Calculated properties

r2SCAN run on rhombohedral Ag3TaSSe3 [R3m, No. 160] finished: hole mass (harmonic mean over directions) = 0.696 m_e
LDA run on monoclinic strontium pyrophosphate [C2/m, No. 12] (remark: doubtful) finished: hole mass (harmonic mean over directions) = 2.634 m_e
PBEsol run on triclinic La2Y3LiS8 (lanthanum yttrium lithium sulfide) [P1, No. 1] finished: hole mass (harmonic mean over directions) = 0.948 m_e, shear modulus (Hill average) = 39.34 GPa, Young's modulus (Hill average) = 100.5 GPa, highest zone-centre vibration of the computed cell = 308.9 cm⁻¹, Poisson's ratio (Hill average) = 0.277, longitudinal speed of sound in a polycrystal = 5.261 km/s
vdW-DF-C09 run on trigonal Ca2MgS3 (calcium magnesium sulfide) [P-3m1, No. 164] finished: hole mass (harmonic mean over directions) = 0.500 m_e
PBEsol run on Ga5NP4 [I-4] finished: hole mass (harmonic mean over directions) = 0.249 m_e, shear modulus (Hill average) = 58.80 GPa, Young's modulus (Hill average) = 147.0 GPa, elastic constant C11 = 164.4 GPa, elastic constant C12 = 57.78 GPa
v2-sregTM run on Cu2SnSiO6 [Pmm2] (remark: not the ground state) finished: hole mass (harmonic mean over directions) = 1.801 m_e, largest spin moment on one atom = 0.666 μB
r2SCAN+D3(BJ)+SOC run on orthorhombic Cd2HgZnTe2SeS [Pmm2, No. 25] finished: hole mass (harmonic mean over directions) = 0.133 m_e, energy of mixing from Cd2HgZnSe3S and Cd2HgZnTe3S in the Pmm2 structure = 15.57 meV/atom
r2SCAN+rVV10 run on orthorhombic CaPb2F6 (calcium lead fluoride) [Immm, No. 71] finished: hole mass (harmonic mean over directions) = 2.971 m_e